Calculated properties

crystal	symmetry	functional	largest on-site spin moment [Bohr magnetons]	lab value
VInCaF6	P312	PBEsol	1.606	-
perovskite NiKF3	-	LDA	1.418	ordered moment 1.9 μB (perovskite, for Ni, neutron diffraction)